When In₂Ga₃As₃S₃ in Pmm2 is calculated with r²SCAN+rVV10, the phonon free energy Fph(50 K) is 34 meV/atom, the phonon free energy Fph(100 K) is 30 meV/atom, the phonon free energy Fph(200 K) is 10 meV/atom, the phonon free energy Fph(298 K) is -19 meV/atom, the phonon free energy Fph(600 K) is -152 meV/atom and the phonon free energy Fph(1000 K) is -388 meV/atom.
We ran r²SCAN+rVV10 on SrAg₂SiSe₃S in P1 and found that its phonon free energy Fph(50 K) is 28 meV/atom, its phonon free energy Fph(100 K) is 21 meV/atom, its phonon free energy Fph(200 K) is -4 meV/atom, its phonon free energy Fph(298 K) is -41 meV/atom, its phonon free energy Fph(600 K) is -195 meV/atom and its phonon free energy Fph(1000 K) is -459 meV/atom.
When Nb2O3 in C2/c is calculated with r²SCAN, the phonon free energy Fph(50 K) is 69 meV/atom, the phonon free energy Fph(100 K) is 68 meV/atom, the phonon free energy Fph(200 K) is 62 meV/atom, the phonon free energy Fph(298 K) is 49 meV/atom, the phonon free energy Fph(600 K) is -28 meV/atom and the phonon free energy Fph(1000 K) is -185 meV/atom.
When quadruple perovskite CaCu₃Mn₄O₁₂ is calculated with r²SCAN+U, the phonon free energy Fph(50 K) is 71 meV/atom, the phonon free energy Fph(100 K) is 71 meV/atom, the phonon free energy Fph(200 K) is 64 meV/atom, the phonon free energy Fph(298 K) is 51 meV/atom, the phonon free energy Fph(600 K) is -24 meV/atom and the phonon free energy Fph(1000 K) is -179 meV/atom.
When Ca₃EuBr₈ in R-3m is calculated with r²SCAN+rVV10, the phonon free energy Fph(50 K) is 20 meV/atom, the phonon free energy Fph(100 K) is 13 meV/atom, the phonon free energy Fph(200 K) is -15 meV/atom, the phonon free energy Fph(298 K) is -55 meV/atom, the phonon free energy Fph(600 K) is -221 meV/atom and the phonon free energy Fph(1000 K) is -502 meV/atom.
When SrPdGa3 in Cmcm is calculated with r²SCAN, the phonon free energy Fph(50 K) is 24 meV/atom, the phonon free energy Fph(100 K) is 19 meV/atom, the phonon free energy Fph(200 K) is -4 meV/atom, the phonon free energy Fph(298 K) is -39 meV/atom, the phonon free energy Fph(600 K) is -188 meV/atom and the phonon free energy Fph(1000 K) is -447 meV/atom.
We ran r²SCAN on TlBF₄ in Pnma and found that its phonon free energy Fph(50 K) is 68 meV/atom, its phonon free energy Fph(100 K) is 62 meV/atom, its phonon free energy Fph(200 K) is 41 meV/atom, its phonon free energy Fph(298 K) is 12 meV/atom, its phonon free energy Fph(600 K) is -110 meV/atom and its phonon free energy Fph(1000 K) is -326 meV/atom.
When Cu2ZnSiTeSe3 in Cm is calculated with r²SCAN, the phonon free energy Fph(50 K) is 30 meV/atom, the phonon free energy Fph(100 K) is 25 meV/atom, the phonon free energy Fph(200 K) is 4 meV/atom, the phonon free energy Fph(298 K) is -29 meV/atom, the phonon free energy Fph(600 K) is -170 meV/atom and the phonon free energy Fph(1000 K) is -417 meV/atom.
We ran r²SCAN on ordered Ga₀.₂₅Al₀.₇₅N in Pm and found that its phonon free energy Fph(50 K) is 94 meV/atom, its phonon free energy Fph(100 K) is 93 meV/atom, its phonon free energy Fph(200 K) is 89 meV/atom, its phonon free energy Fph(298 K) is 80 meV/atom, its phonon free energy Fph(600 K) is 23 meV/atom and its phonon free energy Fph(1000 K) is -106 meV/atom.
We ran r²SCAN on K₄Be₃O₅ in C2/c and found that its phonon free energy Fph(50 K) is 72 meV/atom, its phonon free energy Fph(100 K) is 70 meV/atom, its phonon free energy Fph(200 K) is 58 meV/atom, its phonon free energy Fph(298 K) is 39 meV/atom, its phonon free energy Fph(600 K) is -55 meV/atom and its phonon free energy Fph(1000 K) is -234 meV/atom.
When HgIBr in Cmc21 is calculated with r²SCAN+rVV10, the phonon free energy Fph(50 K) is 10 meV/atom, the phonon free energy Fph(100 K) is -3 meV/atom, the phonon free energy Fph(200 K) is -44 meV/atom, the phonon free energy Fph(298 K) is -97 meV/atom, the phonon free energy Fph(600 K) is -305 meV/atom and the phonon free energy Fph(1000 K) is -641 meV/atom.
We ran r²SCAN on Ba₂(BO₃)Br in P-3m1 and found that its phonon free energy Fph(50 K) is 65 meV/atom, its phonon free energy Fph(100 K) is 61 meV/atom, its phonon free energy Fph(200 K) is 44 meV/atom, its phonon free energy Fph(298 K) is 19 meV/atom, its phonon free energy Fph(600 K) is -95 meV/atom and its phonon free energy Fph(1000 K) is -300 meV/atom.
We ran r²SCAN+rVV10 on K₂MoS₄ in Pnma and found that its phonon free energy Fph(50 K) is 33 meV/atom, its phonon free energy Fph(100 K) is 28 meV/atom, its phonon free energy Fph(200 K) is 5 meV/atom, its phonon free energy Fph(298 K) is -28 meV/atom, its phonon free energy Fph(600 K) is -171 meV/atom and its phonon free energy Fph(1000 K) is -419 meV/atom.
We ran r²SCAN on Tb₃Cu₃Sb₄ in I-43d and found that its phonon free energy Fph(50 K) is 22 meV/atom, its phonon free energy Fph(100 K) is 17 meV/atom, its phonon free energy Fph(200 K) is -7 meV/atom, its phonon free energy Fph(298 K) is -43 meV/atom, its phonon free energy Fph(600 K) is -197 meV/atom and its phonon free energy Fph(1000 K) is -462 meV/atom.
When BaBiAlO₄ in P2₁/m is calculated with r²SCAN, the phonon free energy Fph(50 K) is 60 meV/atom, the phonon free energy Fph(100 K) is 57 meV/atom, the phonon free energy Fph(200 K) is 42 meV/atom, the phonon free energy Fph(298 K) is 20 meV/atom, the phonon free energy Fph(600 K) is -86 meV/atom and the phonon free energy Fph(1000 K) is -282 meV/atom.
We ran r²SCAN on Dy₃NiGaS₇ in P6₃ and found that its phonon free energy Fph(50 K) is 36 meV/atom, its phonon free energy Fph(100 K) is 33 meV/atom, its phonon free energy Fph(200 K) is 16 meV/atom, its phonon free energy Fph(298 K) is -11 meV/atom, its phonon free energy Fph(600 K) is -137 meV/atom and its phonon free energy Fph(1000 K) is -362 meV/atom.
We ran r²SCAN on SrLa₂S₂F₄ in I4/mmm and found that its phonon free energy Fph(50 K) is 37 meV/atom, its phonon free energy Fph(100 K) is 35 meV/atom, its phonon free energy Fph(200 K) is 20 meV/atom, its phonon free energy Fph(298 K) is -5 meV/atom, its phonon free energy Fph(600 K) is -125 meV/atom and its phonon free energy Fph(1000 K) is -342 meV/atom.
We ran r²SCAN+rVV10 on Y₂CBr₂ in R-3m and found that its phonon free energy Fph(50 K) is 36 meV/atom, its phonon free energy Fph(100 K) is 32 meV/atom, its phonon free energy Fph(200 K) is 15 meV/atom, its phonon free energy Fph(298 K) is -14 meV/atom, its phonon free energy Fph(600 K) is -142 meV/atom and its phonon free energy Fph(1000 K) is -370 meV/atom.
We ran r²SCAN+rVV10 on BaPdSe2 in Cmcm and found that its phonon free energy Fph(50 K) is 21 meV/atom, its phonon free energy Fph(100 K) is 15 meV/atom, its phonon free energy Fph(200 K) is -12 meV/atom, its phonon free energy Fph(298 K) is -51 meV/atom, its phonon free energy Fph(600 K) is -213 meV/atom and its phonon free energy Fph(1000 K) is -487 meV/atom.
We ran r²SCAN+U on SmCu₃Fe₄O₁₂ in Im-3 and found that its phonon free energy Fph(50 K) is 67 meV/atom, its phonon free energy Fph(100 K) is 66 meV/atom, its phonon free energy Fph(200 K) is 59 meV/atom, its phonon free energy Fph(298 K) is 44 meV/atom, its phonon free energy Fph(600 K) is -37 meV/atom and its phonon free energy Fph(1000 K) is -200 meV/atom.
When BaC₂ in C2/c is calculated with r²SCAN, the phonon free energy Fph(50 K) is 64 meV/atom, the phonon free energy Fph(100 K) is 59 meV/atom, the phonon free energy Fph(200 K) is 40 meV/atom, the phonon free energy Fph(298 K) is 10 meV/atom, the phonon free energy Fph(600 K) is -118 meV/atom and the phonon free energy Fph(1000 K) is -344 meV/atom.
When Mg30CdZnO32 in P4/mmm is calculated with r²SCAN, the phonon free energy Fph(50 K) is 72 meV/atom, the phonon free energy Fph(100 K) is 72 meV/atom, the phonon free energy Fph(200 K) is 67 meV/atom, the phonon free energy Fph(298 K) is 56 meV/atom, the phonon free energy Fph(600 K) is -14 meV/atom and the phonon free energy Fph(1000 K) is -162 meV/atom.
When TbCr₄Al₈ in I4/mmm is calculated with r²SCAN, the phonon free energy Fph(50 K) is 44 meV/atom, the phonon free energy Fph(100 K) is 42 meV/atom, the phonon free energy Fph(200 K) is 30 meV/atom, the phonon free energy Fph(298 K) is 9 meV/atom, the phonon free energy Fph(600 K) is -98 meV/atom and the phonon free energy Fph(1000 K) is -297 meV/atom.
When La₂ZnFeO₆ in R-3 is calculated with r²SCAN+U, the phonon free energy Fph(50 K) is 52 meV/atom, the phonon free energy Fph(100 K) is 49 meV/atom, the phonon free energy Fph(200 K) is 37 meV/atom, the phonon free energy Fph(298 K) is 16 meV/atom, the phonon free energy Fph(600 K) is -86 meV/atom and the phonon free energy Fph(1000 K) is -280 meV/atom.